r2SCAN+rVV10 run on Mg-doped polar orthorhombic Hf0.5Zr0.5O2 (Pca2₁) with Mg on 3.12% of cation sites and charge-compensating vacancies on 1.56% of O sites, (111)-oriented film at +1% epitaxial strain, biaxial, one Zr16Hf15MgO63 special quasirandom structure, uniform switching through the t-phase (remark: this method missed its lab check; the tetragonal structure is distorted; real films switch at far lower fields) finished: intrinsic coercive field from the maximum slope of the switching path, forward = 11.4 MV/cm, ideal coercive field from the steepest point of the switching energy profile, backward = 10.4 MV/cm
optB88-vdW on rev-vdW-DF2 geometries run on HfO2(-111) (monoclinic, clean surface), ordered monolayer of the phosphonic acid C11H25O3P (R-PO(OH)2 → RPO3H* + H*, R = undecyl, H* on a surface anion), surface density 4.58 molecules per nm², 2 in each cell (remark: not checked against measurements; a proton has passed between the heads, so the equation gives their average form) finished: SAM formation energy per molecule vs the unfunctionalized surface and gas-phase precursor (negative if exothermic) = -3.93 eV